Crystal, Symmetry, Method, E_form [eV/atom]
K2PbSi4O10, #2, DFT-r2SCAN, -2.70
Mn2BrCl4, #43, r2SCAN+U+rVV10, -1.27
Cs4CaCl6, #167, r2SCAN+rVV10, -2.49
MgRuP, #62, DFT-r2SCAN, -0.69